{"formula": "orthorhombic ordered Al0.375In0.625", "sg": "Amm2", "xc": "HISS", "remark": "doubtful: the cell and its end members may not have kept one structure", "mixing enthalpy (reference states: Al and In, both in space group P63/mmc) [meV/atom]": 158.3}
{"formula": "hexagonal ordered Al0.25In0.75", "sg": "P6_3/mmc", "xc": "rev-vdW-DF2", "remark": "doubtful: it includes the strain energy of another functional's geometry", "mixing enthalpy (reference states: Al and In, both in space group P63/mmc) [meV/atom]": 107.9}